ZrW2HfC4 in C2/m by MACE-MPA-0 (machine-learned potential) → formation energy -0.47 eV per atom
BiTaTe$_{4}$ in C2/m, #12 by rev-vdW-DF2 → formation energy -0.16 eV per atom
Nb$_{6}$ON$_{5}$ in I4/mmm, #139 by HSE06 (remark: doubtful: it includes the strain energy of another functional's geometry) → formation energy -0.94 eV per atom
Hf$_{2}$AlC MAX phase in P6$_{3}$/mmc, #194 by r2SCAN → formation energy -0.80 eV per atom
WIr$_{8}$ in I4/mmm, #139 by HSE06 → formation energy -0.20 eV per atom
K$_{4}$NiPdS$_{4}$ in C2/m, #12 by r2SCAN → formation energy -1.06 eV per atom
Mn$_{3}$Ag$_{4}$In in I4/mmm, #139 by PBEsol (remark: not the ground state) → formation energy 0.26 eV per atom
AlB$_{2}$NSb$_{2}$ in P3m1, #156 by HSE06 → formation energy 0.01 eV per atom
AuZn2Pd in P4/mmm by RPA@r2SCAN (remark: doubtful: it includes the strain energy of another functional's geometry) → formation energy -0.43 eV per atom
Ba3GeS4 in P4/mmm by r2SCAN → formation energy -1.74 eV per atom
ordered GaP$_{0.5}$Sb$_{0.5}$ in P3m1, #156, P3m1 ordering, 38% unlike pairs by r2SCAN+D3(BJ) (remark: doubtful: it includes the strain energy of another functional's geometry) → formation energy -0.26 eV per atom
ordered Cs$_{0.25}$K$_{0.25}$Na$_{0.5}$MgP in I4mm, #107 by r2SCAN → formation energy -0.74 eV per atom
Ti$_{4}$Co$_{2}$AgIn$_{4}$ in P2/m, #10 by BEEF-vdW → formation energy -0.18 eV per atom
Pt2CoAl3 in P4/mmm by r2SCAN (remark: doubtful: it includes the strain energy of another functional's geometry) → formation energy -0.81 eV per atom
Sn$_{3}$HgZn$_{3}$S$_{7}$ in R3m, #160 by HSE06 → formation energy -0.44 eV per atom
InGaCuO4 in R3m by rVV10 (remark: doubtful: it includes the strain energy of another functional's geometry) → formation energy -1.46 eV per atom